Q: What does r²SCAN+SOC give for La4Cu3Zn (space group No. 123) (at p = 8 GPa)?
A: The calculated bandgap is 0.0 eV.

Task: estimate the HSE12 result for Ac2SeSBr2 (space group P-4m2) (+1% biaxial strain in the (001) plane).
Answer: calculated bandgap 4.2 eV